With ωB97X-D3(BJ), we obtain for the gas-phase ligand exchange Mo(CH2CHCH2)4 + Zn(C2H5)2 → Mo(CH2CHCH2)3(C2H5) + Zn(CH2CHCH2)(C2H5) a distance between the Mo and C atoms of the reacting bond in the first reactant of 2.29 Å, a Mayer bond order in reactant 1 of the Mo–C bond involved in the reaction of 1.93, a Hirshfeld stockholder charge of the first reactant's molybdenum atom of 0.48 e, a r(Zn-C) for the reacting bond of reactant 2 of 1.96 Å, a Mayer bond order (MBO) of the reactive Zn–C bond in the second reactant of 0.97 and a Hirshfeld charge at the Zn center of the second reactant of 0.48 e.